Within GGA-PBE, IrNi3Si2 [P-3m1] (on the lattice of CoNi3Si2) is found to have a mean distance to the nearest neighbour of 2.334 Å and a mean distance from the Ir site to its 14 nearest neighbours of 2.584 Å.

Within r2SCAN+rVV10, WV3SeTe7 [Pm] (on the lattice of WMo3SeTe7) is found to have a mean distance to the nearest neighbour of 2.664 Å and a mean distance from the V site to its 8 nearest neighbours of 2.742 Å.

TaSnS3Se [P3m1] (on the lattice of VSnS3Se) was studied in PBE+D3(BJ), where its mean distance to the nearest neighbour equals 2.535 Å and its mean distance from the Ta site to its 6 nearest neighbours equals 2.498 Å.

Rb6PAs [P-6m2] (on the lattice of K6PAs) was studied in GGA-PBE, where its mean distance to the nearest neighbour equals 3.373 Å and its mean distance from the Rb site to its first shell of neighbours equals 3.672 Å.

Within GGA-PBE, BiFe2SbO6 [Cm] (+2% biaxial strain in the (100) plane, other dimensions held) is found to have a mean distance to the nearest neighbour of 1.973 Å, a shortest distance from Sb to its first shell of neighbours of 2.053 Å and a longest distance from Sb to its first shell of neighbours of 2.090 Å.

Within GGA-PBE, TaNb3N4 [Pmm2] (-3% biaxial strain in the (001) plane, other dimensions held) is found to have a mean distance to the nearest neighbour of 2.163 Å, a shortest distance from Nb to its first shell of neighbours of 2.161 Å and a longest distance from Nb to its first shell of neighbours of 2.185 Å.

Si5GeP8 [Pm] (+3% biaxial strain in the (010) plane, other dimensions held) was studied in GGA-PBE, where its mean distance to the nearest neighbour equals 2.285 Å, its shortest distance from Ge to its first shell of neighbours equals 2.360 Å and its longest distance from Ge to its first shell of neighbours equals 2.435 Å.

Within GGA-PBEsol, In2BAlN4 [I-4] (+2% biaxial strain in the (001) plane, other dimensions held) is found to have a mean distance to the nearest neighbour of 1.807 Å, a shortest distance from In to its first shell of neighbours of 2.174 Å and a longest distance from In to its first shell of neighbours of 2.229 Å.

Within GGA-PBE, Sc4AlGaN6 [C2] (on the lattice of Sc4AlInN6) is found to have a mean distance to the nearest neighbour of 2.200 Å and a mean distance from the Ga site to its 6 nearest neighbours of 2.238 Å.

Within r2SCAN meta-GGA, MgO (magnesium monoxide) [Fm-3m] (remark: doubtful) is found to have a mean distance to the nearest neighbour of 2.097 Å and a mean distance from the Mg site to its 6 nearest neighbours of 2.097 Å.

Within GGA-PBEsol, TaNbN2 [P-6] (+1.5% shear strain between [11-20] and [1-100]) is found to have a mean distance to the nearest neighbour of 2.072 Å, a shortest distance from Nb to its first shell of neighbours of 2.037 Å and a longest distance from Nb to its first shell of neighbours of 2.173 Å.

Within r2SCAN meta-GGA, a freestanding sheet of Sn2ZrTe4Se2 is found to have a mean distance to the nearest neighbour of 2.815 Å, a height between the outermost atoms of 3.711 Å, a lattice constant a of 3.871 Å, a lattice constant b of 21.43 Å and a mean distance from the Zr site to its 6 nearest neighbours of 2.845 Å.